First-principles data

| crystal | space group | case | functional | result |
|---|---|---|---|---|
| YSc3Zn8 | P3m1 | neutral yttrium on the zinc site (YZn) (site 4 of 4), 36 atoms/cell | r2SCAN+SOC | density of electronic states g(E) within roughly 0.4 eV on either side of the Fermi level 0.719 states/eV per atom |
| ZrPtPdIn | F-43m | (110) surface, 9.3 Å film | HSE12+SOC | WF 4.0 eV |
| HfZr5N5 | C2/m | (100) surface, 14.5 Å film | HSE | density of electronic states g(E) within roughly 0.2 eV on either side of the Fermi level 0.342 states/eV per atom |
| BaTlAs | P3m1 | (11-20) slab, slab thickness = 11.5 Å | r²SCAN | electron affinity χ 2.8 eV |